Simulation summary

With r2SCAN+U shifted to the HSE06 gap, we obtain for Fr2LiCeI6 (Fm-3m) a direct optical absorption onset E_onset at 10 μm⁻¹ of 5.82 eV, a 589 nm absorption coefficient due to k-conserving transitions of 0.00 per μm and an ideal PCE at 0.5 μm absorber thickness (direct transitions only) of 0.0 %.
Calculations on RbH2ICl8 (P-1) with r2SCAN+rVV10 yield an average electron effective mass of 4.00 m_0.
Calculations on FrCrF6 (C2/m) with r2SCAN+U shifted to the HSE06 gap yield a long-wavelength refractive index of 1.65, an ion-clamped dielectric constant of 2.71, an index of refraction at 589 nm of 1.69, an optical birefringence (λ → ∞) of 0.031, a refractive-index anisotropy at 589 nm of 0.034 and a νd of 20.
With r2SCAN meta-GGA, we obtain for LaRh₂GeP (P4/nmm) a bare plasma frequency ωpl of 3.72 eV, an rms electron group velocity at EF of 4.08 ×10⁵ m/s, a bulk resistivity × electron mean free path of 15.5 ×10⁻¹⁶ Ω m², an ωp,min of 2.22 eV, an ωp,max of 4.27 eV and a ρλ along the most favorable axis of 11.9 ×10⁻¹⁶ Ω m².